Calculated properties

H2O on β-Si3N4(0001) terminated by 6.0 Si-H plus 6.0 NH per nm², non-dissociative adsorption, θ = 0.67 nm⁻² | rev-vdW-DF2//r2SCAN+rVV10 (remark: not checked against measurements) | adsorption energy (negative if bound) -0.36 eV
benzaldehyde adsorbed on bare Cu(111), non-dissociative adsorption, θ = 1.14 nm⁻² | r2SCAN+rVV10 (remark: this method missed its lab check) | adsorption energy (negative if bound) -1.08 eV
SiCl4(ads) on bare cubic-phase TaN(100), distorted, non-dissociative adsorption, θ = 0.65 nm⁻² | RPA@PBEsol//r2SCAN+rVV10 (remark: not checked against measurements; partly dissociated, with a bond stretched by over 18%; the thin slab distorts; the surface is metastable, as it has a lower form; at best metastable, as a reacted form is lower in r2SCAN+rVV10) | adsorption energy (negative if bound) -2.59 eV
trifluoroacetylacetone (enol) adsorbed on α-cristobalite SiO2(101) with 4.9 single silanols per nm², non-dissociative adsorption, θ = 0.61 nm⁻² | HSE06-D3//r2SCAN+rVV10 (remark: the same calculation in r2SCAN+rVV10 missed its lab check) | adsorption energy (negative if bound) -0.90 eV
pyridine adsorbed on hydroxylated monoclinic HfO2(-111), with 2.3 terminal OH and 2.3 bridging OH per nm², non-dissociative adsorption, θ = 0.76 nm⁻² | HSE06-D3//r2SCAN+rVV10 (remark: not checked against measurements) | adsorption energy (negative if bound) -1.50 eV
SiH3N(C(CH3)(NCH(CH3)2))(CH(CH3)2)/NiSi(111) (Ni/Si-terminated) | optB88-vdW//rev-vdW-DF2 (remark: the same calculation in rev-vdW-DF2 missed its lab check) | adsorption energy (negative if bound) -1.49 eV | formation energy (against CH4(g), NH3(g), SiH4(g) and H2(g)) 4.88 eV
SiMe3(OMe) adsorbed on hydroxylated monoclinic ZrO2(-111), with 4.5 bridging OH per nm², non-dissociative adsorption, θ = 0.75 nm⁻² | HSE06-D3//r2SCAN+rVV10 (remark: not checked against measurements; a bond of the surface opens) | adsorption energy (negative if bound) -1.21 eV
AlF3 on the hydroxylated (0001) face of alpha-phase Al2O3 bearing 15.3 bridging OH nm⁻², non-dissociative adsorption, θ = 0.73 nm⁻² | rev-vdW-DF2//r2SCAN+rVV10 (remark: not checked against measurements; counts from the monomer, though the vapour can be largely dimers) | adsorption energy (negative if bound) -2.57 eV
EtOH adsorbed on Ge(100)-(2×1), with one Cl on each dimer atom, non-dissociative adsorption, θ = 0.78 nm⁻² | rev-vdW-DF2//r2SCAN+rVV10 (remark: not checked against measurements) | adsorption energy (negative if bound) -0.36 eV
atomic F adsorbed on Mo(321) | optB88-vdW//rev-vdW-DF2 (remark: the same calculation in rev-vdW-DF2 missed its lab check) | adsorption energy (negative if bound) -5.79 eV | formation energy (against HF(g) and H2(g)) -2.00 eV
SiH3(NMe2) adsorbed on Si(110), with one H on each top Si atom, non-dissociative adsorption, θ = 0.80 nm⁻² | r2SCAN+rVV10 (remark: not checked against measurements) | adsorption energy (negative if bound) -0.35 eV
HCl adsorbed on chlorinated rutile TiO2(110), with 2.6 terminal Cl and 2.6 bridging Cl per nm², coverage 0.87 per nm², intact | RPBE-D3//r2SCAN+rVV10 (remark: not checked against measurements; depends on the slab's thickness) | adsorption energy (negative if bound) -0.42 eV
surface-bound CH3Br on silicon-terminated TaSi2(10-12) | rev-vdW-DF2 (remark: this method missed its lab check) | adsorption energy (negative if bound) -0.44 eV | formation energy (against CH4(g), HBr(g) and H2(g)) 0.32 eV
AcOH adsorbed on the bare MgO(100) surface, non-dissociative adsorption, θ = 0.71 nm⁻² | HSE06-D3//r2SCAN+rVV10 (remark: at best metastable, as a reacted form is lower in r2SCAN+rVV10) | adsorption energy (negative if bound) -0.66 eV
BuPO3H2 adsorbed on bare Ru(0001), non-dissociative adsorption, θ = 0.63 nm⁻² | rev-vdW-DF2 (remark: the same calculation in r2SCAN+rVV10 missed its lab check) | adsorption energy (negative if bound) -1.51 eV
H2O adsorbed on bare rutile GeO2(110), coverage 0.93 per nm², intact | r2SCAN+rVV10 (remark: depends on the slab's thickness) | adsorption energy (negative if bound) -1.44 eV
O3 on 4H-SiC(0001) terminated by one H atom per surface Si atom, non-dissociative adsorption, θ = 1.02 nm⁻² | rev-vdW-DF2//r2SCAN+rVV10 (remark: not checked against measurements; at best metastable, as a reacted form is lower in r2SCAN+rVV10) | adsorption energy (negative if bound) -0.16 eV
Ti(OiPr)4 adsorbed on bare bixbyite Y2O3(111), non-dissociative adsorption, θ = 0.52 nm⁻² | ωB97M-V//r2SCAN+rVV10 (remark: not checked against measurements) | adsorption energy (negative if bound) -3.91 eV
SiMe4 adsorbed on Si0.5Ge0.5(100)-(2×1), with one H on each dimer atom, coverage 0.82 per nm², intact | ωB97M-V//r2SCAN+rVV10 (remark: not checked against measurements; one random arrangement of the alloy) | adsorption energy (negative if bound) -0.38 eV
SiCl4 on clean β-Mo2N(001), non-dissociative adsorption, θ = 0.69 nm⁻² | rev-vdW-DF2 (remark: the same calculation in r2SCAN+rVV10 missed its lab check; partly dissociated, with a bond stretched by over 18%; the surface is metastable, as it has a lower form; at best metastable, as a reacted form is lower in r2SCAN+rVV10) | adsorption energy (negative if bound) -2.14 eV
Ni(tmeda)Cl2 adsorbed on Ni(111), tmeda: tetramethylethylenediamine | RPBE//rev-vdW-DF2 (remark: the same calculation in rev-vdW-DF2 missed its lab check; may be bound too weakly, as this method favours another spin; some starts fell apart, so it may be short-lived) | adsorption energy (negative if bound) -0.19 eV | formation energy (against Ni(s), CH4(g), NH3(g), HCl(g) and H2(g)) 6.64 eV
aniline adsorbed on GaN(0001), with OH on three in four of the top Ga atoms and H2O on the rest, non-dissociative adsorption, θ = 0.95 nm⁻² | rev-vdW-DF2//r2SCAN+rVV10 (remark: not checked against measurements; the slab has an unscreened polarization field; the surface is metastable, as it has a lower form; at best metastable, as a reacted form is lower in r2SCAN+rVV10) | adsorption energy (negative if bound) -0.67 eV
CoCp(CO)2 adsorbed on bare Rh(111), non-dissociative adsorption, θ = 1.01 nm⁻² | r2SCAN+rVV10 (remark: this method missed its lab check; at best metastable, as a reacted form is lower in r2SCAN+rVV10) | adsorption energy (negative if bound) -3.29 eV
surface-bound HN(CH3)2 on silicon-terminated NbSi2(10-12) | optB88-vdW//rev-vdW-DF2 (remark: the same calculation in rev-vdW-DF2 missed its lab check) | adsorption energy (negative if bound) -1.19 eV | formation energy (against CH4(g), NH3(g) and H2(g)) 0.69 eV
HBr/TiN(100), clean surface, non-dissociative adsorption, θ = 0.86 nm⁻² | RPA@PBEsol//r2SCAN+rVV10 (remark: not checked against measurements; at best metastable, as a reacted form is lower in r2SCAN+rVV10) | adsorption energy (negative if bound) -0.18 eV
HI on unpassivated, bare Ir(111), non-dissociative adsorption, θ = 0.98 nm⁻² | vdW-DF2 (remark: the same calculation in r2SCAN+rVV10 missed its lab check; at best metastable, as a reacted form is lower in r2SCAN+rVV10) | adsorption energy (negative if bound) -0.33 eV
atomic O adsorbed on bare diamond(100), with symmetric dimers (2×1), coverage 0.99 per nm² | RPBE-D3//r2SCAN+rVV10 (remark: the same calculation in r2SCAN+rVV10 missed its lab check) | adsorption energy (negative if bound) -5.00 eV | adsorption energy (against half a free O2 molecule) -2.10 eV
acetic acid adsorbed on bare Pt(111), coverage 0.94 per nm², intact | r2SCAN+rVV10 (remark: this method missed its lab check) | adsorption energy (negative if bound) -0.87 eV
SiF4 adsorbed on monolayer WSe2 (freestanding), non-dissociative adsorption, θ = 0.66 nm⁻² | HSE06-D3//r2SCAN+rVV10 (remark: not checked against measurements) | adsorption energy (negative if bound) -0.34 eV
CH3CCH(ads) on W(110) | RPBE//rev-vdW-DF2 (remark: the same calculation in rev-vdW-DF2 missed its lab check) | adsorption energy (negative if bound) -3.52 eV | formation energy (against CH4(g) and H2(g)) 1.45 eV
SiCl2* on the Si-terminated hexagonal MoSi2(10-11) surface | r2SCAN+rVV10//rev-vdW-DF2 (remark: the same calculation in rev-vdW-DF2 missed its lab check; some starts fell apart, so it may be short-lived) | adsorption energy (negative if bound) -2.75 eV | formation energy (against HCl(g), SiH4(g) and H2(g)) -2.66 eV